Calculations on hole-type charge carriers in Mg3N2 [No. 167] with HSE06 + SOC yield a S (300 K, doping 1e+18 cm⁻³) of 551 μV K⁻¹, a S (300 K, doping 1e+19 cm⁻³) of 355 μV K⁻¹, a S (300 K, doping 1e+20 cm⁻³) of 178 μV K⁻¹ and a S (300 K, doping 1e+21 cm⁻³) of 89 μV K⁻¹.
With HSE06 + SOC, we obtain for electrons in AuAlS2 [R-3m] a S (300 K, doping 1e+18 cm⁻³) of -453 μV K⁻¹, a S (300 K, doping 1e+19 cm⁻³) of -259 μV K⁻¹, a S (300 K, doping 1e+20 cm⁻³) of -95 μV K⁻¹ and a S (300 K, doping 1e+21 cm⁻³) of -22 μV K⁻¹.
With r2SCAN + SOC, we obtain for holes in FeGeSe [P21/c] (remark: The undoped crystal's own electrons and holes change the coefficient by 10 μV/K or more up to 10²⁰ per cm³ at 600 K and up to 10²⁰ at 900 K, and the second set's often at heavier doping and lower temperature too. Those values, of which some even have their sign reversed, hang on the gap, and on giving electrons and holes the same relaxation time. r2SCAN usually makes a gap too narrow) a S (300 K, doping 1e+18 cm⁻³) of 756 μV K⁻¹, a S (300 K, doping 1e+19 cm⁻³) of 558 μV K⁻¹, a S (300 K, doping 1e+20 cm⁻³) of 361 μV K⁻¹ and a S (300 K, doping 1e+21 cm⁻³) of 168 μV K⁻¹.
With HSE06 + SOC, we obtain for electrons in YSc5N6 [C2/m] a S (300 K, doping 1e+18 cm⁻³) of -453 μV K⁻¹, a S (300 K, doping 1e+19 cm⁻³) of -259 μV K⁻¹, a S (300 K, doping 1e+20 cm⁻³) of -96 μV K⁻¹ and a S (300 K, doping 1e+21 cm⁻³) of -23 μV K⁻¹.